DFT results

Crystal, Symmetry, Functional, Result
orthorhombic PdZrSi, Pnma, r2SCAN, formation enthalpy -1.04 eV atom⁻¹
Cs3SbO4, Pnma, HSE06, theoretical band-gap energy 4.65 eV
tetragonal NiLa2BaO5, P-421m, r2SCAN+U+rVV10, energetic preference for ferromagnetism over the lowest-lying alternative ordering -129 meV per magnetic atom
orthorhombic Ti11B10, Cmmm, r2SCAN, volume 10.9 Å3/atom